Task: estimate the G₀W₀@r2SCAN result for In3Se4 (space group #166).
Answer: quasiparticle band narrowing at the Fermi energy (G₀W₀ on top of r²SCAN) -4 %, occupied bandwidth from G₀W₀ on top of r²SCAN 7.52 eV and G0W0 quasiparticle weight at the Fermi level (r2SCAN starting point) 0.70

Task: estimate the Boltzmann equation in PET-MAD, on a structure that the potential relaxed and DFT didn't result for PbSiTeO6 (space group P312) (temperature: 300).
Answer: average lattice thermal conductivity at 300 K from the Boltzmann transport equation with a machine-learned potential 5.32 W m-1 K-1, lattice thermal conductivity along the most conductive direction at 300 K from the Boltzmann transport equation with a machine-learned potential 6.64 W m-1 K-1, lowest principal lattice thermal conductivity (LTC) at 300 K from a phonon BTE calculation with a machine learning potential (MLP) 2.67 W m-1 K-1, MLIP-based Boltzmann-transport lattice thermal conductivity anisotropy (highest/lowest direction) at 300 K 2.48, average isotopically pure lattice thermal conductivity at 300 K (BTE, machine-learning potential) 5.39 W m-1 K-1 and average fractional linewidth Γ/ω at T = 300 K from the phonon BTE with an ML potential 1.36 %

Q: What does r2SCAN+rVV10, quasi-harmonic to first order give for ZnIn2GeN4 (space group #82)?
A: The r²SCAN orientation-averaged coefficient of linear thermal expansion at 300 K is 4.1 ×10⁻⁶ K⁻¹, the linear thermal expansivity α averaged from 300 K to 1000 K using the r2SCAN meta-GGA is 5.5 ×10⁻⁶ K⁻¹, the mode-averaged Grüneisen parameter at 300 K calculated with the r²SCAN functional is 0.85 and the α_V B_T (300 K, r²SCAN) is 1.97 MPa/K.

Q: What does HSE06 give for GeTe (space group #186)?
A: The calculated E_g is 0.44 eV.
When GeTe (amorphous) is measured, the optical gap is 0.7 eV (amorphous).

Q: What does r2SCAN+rVV10 give for OF2 (space group #44)?
A: The magnetic moment is 0.00 μ_B/atom.

Task: estimate the r2SCAN+rVV10 result for BiIn4Te3 (space group Pm-3m).
Answer: bulk modulus K 50 GPa

Task: estimate the linear response in r2SCAN result for Ti4NbN4 (space group #8).
Answer: λ_ep 0.55

Task: estimate the HSE06 result for Hg2ZnTe2Se (space group #44).
Answer: calculated lowest direct bandgap 0.37 eV

Q: What does DD-r2SCANH with spin-orbit coupling give for Zn2SnSiN4 (space group #31)?
A: The offset of the lowest direct gap above the band gap computed with DD-r²SCANH is 0.00 eV.

Q: What does r²SCAN give for Mg8Cu8GaSn7 (space group #216)?
A: The cell volume per atom is 19.4 Å³ per atom.

Task: estimate the r2SCAN+U result for NaCuO2 (space group Pnnm) (temperature: 300).
Answer: lattice thermal conductivity along the most conductive direction at 300 K (BTE, r2SCAN+U) 35.90 W m-1 K-1, average κ_L at 300 K without isotope scattering (r2SCAN+U, phonon BTE) 15.58 W m-1 K-1, Γ_4ph/Γ_total of heat-carrying phonons at 300 K (r2SCAN+U, BTE) 12.8 %, r2SCAN+U BTE phonon MFP at 50% thermal conductivity accumulation at 300 K 18.7 nm, lattice thermal conductivity along the a axis at 300 K from the Boltzmann transport equation with r2SCAN+U 4.83 W m-1 K-1 and r2SCAN+U phonon thermal conductivity in the b direction at 300 K from the Boltzmann transport equation 5.67 W m-1 K-1

Q: What does Boltzmann equation in r2SCAN give for ZrMoC2 (space group #160) (temperature: 300)?
A: The mean ratio of phonon line width to phonon frequency at 300 K (DFT-BTE, r2SCAN) is 0.20 % and the Wigner coherence term as a fraction of the total lattice thermal conductivity at 300 K (r2SCAN, Boltzmann transport) is 0.00 %.